| compound | case | functional | remark | result | experiment |
|---|---|---|---|---|---|
| YPd3 on 6H-SiC(0001) | - | r²SCAN with HSE06 band edges | this method failed its lab check | Φ_Bn 1.34 eV; Φ_Bp 1.57 eV | - |
| BaO-terminated BaTiO3(001) with an Au(111) overlayer | - | r²SCAN+rVV10 with HSE06 band edges | - | Φ_Bn 2.53 eV | - |
| LaMg3(110) (Fm-3m)/ZrO2(100) (P42/nmc) | - | r²SCAN+rVV10 with HSE06 band edges | this method failed a lab check: a barrier's change between two metals on one substrate | Φ_Bn 1.03 eV; Φ_Bp 4.66 eV | - |
| a-Zn0.8Ba0.2O gate dielectric on 4H-SiC | - | r²SCAN with hybrid band edges | a learned potential made the glass; this method failed a lab check: barrier for electrons | electron barrier from 4H-SiC into Zn0.8Ba0.2O -1.537 eV | - |
| Y2Au/diamond(110) stack | - | r²SCAN with HSE06 band edges | this method failed its lab check | Φ_Bn 4.11 eV; Φ_Bp 1.19 eV | - |
| Pt/AlGaN2(0001) stack | - | r²SCAN with HSE06 band edges | this method failed its lab check | Φ_Bn 2.54 eV; Φ_Bp 1.64 eV | - |
| LaPt5 on Ge(001) | - | r²SCAN with HSE06 band edges | this method failed its lab check | Φ_Bn 0.65 eV; Φ_Bp 0.00 eV | - |
| a-Ga0.8Zr0.2O1.6 gate dielectric on SiGe3 | - | r²SCAN with hybrid band edges | a learned potential made the glass; this method failed its lab check | electron barrier from SiGe3 into Ga0.8Zr0.2O1.6 0.645 eV; hole barrier from SiGe3 into Ga0.8Zr0.2O1.6 3.663 eV | - |
| C in place of Si at the interface of CoSi2(111) on Si(111), type A | 1.95×10¹⁴ per cm² | DFT-HSE06 | another sort of site lies lower; a lone dopant may differ; an idealized interface; the same calculation in r2SCAN failed its lab check | Φ_Bn 0.30 eV; valence-band Schottky barrier 0.86 eV | - |
| aluminum replacing silicon at the interface of C54 TiSi2(311) on Si(111) | 1.3×10¹⁴ atoms/cm² | DFT-HSE06 | an idealized interface; the same calculation in r2SCAN failed its lab check | Φ_Bn 0.56 eV; valence-band Schottky barrier 0.59 eV | - |
| WIr3 on BP(001) | - | r²SCAN with HSE06 band edges | this method failed its lab check | Φ_Bn 1.18 eV; Φ_Bp 0.77 eV | - |
| ZrAl3(101) (I4/mmm)/BaTiO3(11-20) (R3m) | - | r²SCAN+rVV10 with HSE06 band edges | this method failed a lab check: a barrier's change between two metals on one substrate | Φ_Bn 0.24 eV; Φ_Bp 3.43 eV | - |
| NbPtSi/GaAs(001) stack | - | r²SCAN with HSE06 band edges | this method failed its lab check | Φ_Bn 0.74 eV; Φ_Bp 0.48 eV | - |
| Sn on Cd2SeTe(110) | - | r²SCAN with HSE06 band edges | this method failed a lab check: a barrier's change between two contacts on one III–V crystal; this method failed a lab check: a barrier's change between two nitrides or other such compounds on Si or Ge | Φ_Bn 0.10 eV; Φ_Bp 1.00 eV | - |
| BaSi6/6H-SiC(000-1) stack | - | r²SCAN with HSE06 band edges | this method failed its lab check | Φ_Bn 1.12 eV; Φ_Bp 1.79 eV | - |
| 1L-WSSe (S side down) in contact with HfN(100) | - | r²SCAN+rVV10 with HSE06 band edges | this method failed a lab check: a barrier's change between two contacts, against spectra | Φ_Bn 0.412 eV; Φ_Bp 1.518 eV | - |
| LuB2/Ge(001) stack | - | r²SCAN with HSE06 band edges | this method failed its lab check | Φ_Bn 0.33 eV; Φ_Bp 0.32 eV | - |
| Ag(111) (Fm-3m)/CdSe(0001)A (P63mc) | - | r²SCAN+rVV10 with HSE06 band edges | this method failed a lab check: a barrier's change between two metals on one substrate | Φ_Bn 0.13 eV; Φ_Bp 1.33 eV | Ag on CdSe: Schottky barrier for electrons = 0.43 eV (300 K, n-type, highest reported value) |
| ScIn3/GaP(110) stack | - | r²SCAN with HSE06 band edges | this method failed its lab check | Φ_Bn 1.21 eV; Φ_Bp 1.03 eV | - |
| YNi3/In2AsP(110) stack | - | r²SCAN with HSE06 band edges | this method failed its lab check | Φ_Bn -0.22 eV; Φ_Bp 0.97 eV | - |
| PtGe2(010) (Pnnm)/MgO(100) (Fm-3m) | - | r²SCAN+rVV10 with HSE06 band edges | this method failed a lab check: a barrier's change between two metals on one substrate | Φ_Bn 2.61 eV; Φ_Bp 4.08 eV | - |
| MoSi2/Si(001) stack, with S segregation | - | r²SCAN with HSE06 band edges | this method failed its lab check | Φ_Bn 0.57 eV; Φ_Bp 0.55 eV | - |
| Mo/AlGaN2(000-1) stack | - | r²SCAN with HSE06 band edges | this method failed its lab check | Φ_Bn 1.91 eV; Φ_Bp 2.27 eV | - |
| Hf5Si3/Si(110) stack, with W segregation | - | r²SCAN with HSE06 band edges | this method failed its lab check | Φ_Bn 0.38 eV; Φ_Bp 0.74 eV | - |